Calculated properties

Formula & System & Method & Result \\
\hline
wurtzite GaN with Be on 8.33% of the cation sites and Si on 8.33% of the cation sites & stress-free, one quasi-random Ga40Be4Si4N48 cell & r2SCAN+rVV10 & mean Bader charge of Ga 1.67 e \\
tetragonal (P42/nmc) ZrO2 with Ga on 6.25% of the cation sites and compensating vacancies on 1.56% of the O sites & clamped to the polar phase's (111) plane at 0% biaxial strain, in its own lowest orientation, one quasi-random Zr30Ga2O63 cell & r2SCAN+rVV10 & mean Bader charge of Ga 1.99 e \\
Zn/Ge co-doped zinc-blende GaN (8.33% Zn and 8.33% Ge, as fractions of cation sites) & zero stress, one Ga$_{40}$Zn$_{4}$Ge$_{4}$N$_{48}$ special quasirandom structure (SQS) & r2SCAN+rVV10 & mean Bader charge of Ga 1.66 e; mean Bader charge of Ge 2.05 e; mean Bader charge of Zn 1.11 e; mean Bader charge of N -1.64 e \\
zinc blende GaN with Sr on 16.7% of the cation sites and Si on 16.7% of the cation sites & stress-free, one quasi-random Ga32Sr8Si8N48 cell & r2SCAN+rVV10 & mean Bader charge of Ga 1.61 e; mean Bader charge of Si 3.11 e; mean Bader charge of Sr 1.44 e; mean Bader charge of N -1.83 e \\